Simulation summary

With r2SCAN meta-GGA, we obtain for LiSc2Ir [Fm-3m] a net magnetic moment μ of 0.00 μB/atom.
With HSE06 hybrid DFT, we obtain for BiYTl2Se4 [C2/c] a theoretical energy band gap of 1.29 eV.
Calculations on MgAg2Cl4 [Cmmm] with r2SCAN meta-GGA yield a formation energy of -1.28 eV atom⁻¹.
Calculations on MnKO2 [P2_1/m] with r2SCAN+U+rVV10 yield a maximum local magnetic moment of 3.32 μB, a magnetisation μ_0M of 0.00 T and an E(lowest non-FM order) − E(FM) of -47 meV per magnetic atom.
Calculations on GaY3S6 [Cmc2_1] with r2SCAN meta-GGA yield a net magnetic moment μ of 0.00 μB/atom.
With GGA-PBE, we obtain for Rb3MgH5 [I4/mcm] a mass density of 2.41 g/cm³, an energy above the convex hull of competing phases of 13 meV/atom and an atomisation energy per atom of 1.89 eV atom⁻¹.
Calculations on CoNi2Pt [P4/mmm] with r2SCAN meta-GGA yield a maximum local magnetic moment of 2.11 μB, a magnetisation μ_0M of 0.98 T, an unsigned degree of spin polarisation at E_F of 65 % and an E(lowest non-FM order) − E(FM) of 80.3 meV per magnetic atom.
With r2SCAN meta-GGA, we obtain for FeHf2P2 [P6_3/mmc] a mean atomic volume of 15.6 Å³ per atom.
Calculations on Sc2CaO4 [Cmcm] (gap: HSE06, wavelength: 589, thickness: 500) with r2SCAN with independent particles and HSE06's gap, where absorption reaches 1 per μm (remark: by direct transitions alone, 0.55 eV above the indirect gap) yield a photon energy at α = 1 × 10⁴ cm⁻¹ of 5.04 eV.
Calculations on Os2YP2 [I4/mmm] with GGA-PBE yield a mass density of 11.01 g/cm³, an energy above the convex hull of competing phases of 73 meV/atom, an atomisation energy per atom of 6.35 eV atom⁻¹ and an electronic DOS g(E_F) of 0.36 per eV per atom.
Calculations on TaCo5 [F-43m] with r2SCAN meta-GGA yield a mean atomic volume of 11.9 Å³ per atom.
Calculations on η-Fe5Si3 with GGA-PBE yield a net magnetic moment μ of 0.95 μB/atom. When Fe5Si3 (P63/mcm) is measured, the saturation moment per atom is 0.606 μB (D8_8 (Mn5Si3 type), 0 K).
Calculations on FeIn2O4(OH) [R3m] with r2SCAN+rVV10 yield a maximum local magnetic moment of 3.67 μB, a magnetisation μ_0M of 0.00 T and an E(lowest non-FM order) − E(FM) of -286 meV per magnetic atom.
Calculations on rock-salt MnO [Fm-3m] (transition: Néel) with r2SCAN fit to orders, mean field yield a T_N^MF (total-energy mapping) of 245 K.
Calculations on CrAsS4 [P2/m] with GGA-PBE yield a formation energy of -0.31 eV atom⁻¹.
Calculations on Au2ThGe2 [C2/m] with r2SCAN meta-GGA yield a net magnetic moment μ of 0.00 μB/atom.